Simulation summary

Compound	Symmetry	Functional	Result	experiment
V6FePt	Amm2	r²SCAN + spin-orbit coupling	magneto-crystalline anisotropy energy density K$_{MCA}$ 0.40 MJ/m³; magnetic anisotropy energy (MAE) 0.044 meV per magnetic atom; spin-only magnetisation 0.16 T	-
Fe3Co	P-1	r²SCAN + spin-orbit coupling	magneto-crystalline anisotropy energy density K$_{MCA}$ 0.18 MJ/m³; magnetic anisotropy energy (MAE) 0.013 meV per magnetic atom; magnetic anisotropy field H$_K$ 0.18 T; magnetic hardness parameter 0.19; upper limit of the energy product 338 kJ/m³; spin-only magnetisation 2.50 T	Fe3Co (phase not stated): saturation magnetisation = 2.504 T (298 K)
Fe2MnGe	Fm-3m	r²SCAN + spin-orbit coupling	magneto-crystalline anisotropy energy density K$_{MCA}$ -1.77 MJ/m³; magnetic anisotropy energy (MAE) -0.18 meV per magnetic atom	-
MnNiRuZn	P4mm	r²SCAN + spin-orbit coupling	magneto-crystalline anisotropy energy density K$_{MCA}$ 3.48 MJ/m³; magnetic anisotropy energy (MAE) 0.55 meV per magnetic atom; magnetic anisotropy field H$_K$ 11 T; magnetic hardness parameter 2.65; upper limit of the energy product 124 kJ/m³; spin-only magnetisation 0.79 T	-